First-principles data

compound & symmetry & system & measured & theory & computed minimum vertical band gap [eV] \\
\hline
KBiTi2O6 & P4/mmm & on the lattice of KBiZr2O6 & unstrained K0.5Bi0.5TiO3 (alloy, P4mm): optical gap 3.01 eV (ceramic, direct-gap Tauc plot, UV-visible Tauc plot) & HSE03 & 2.879 \\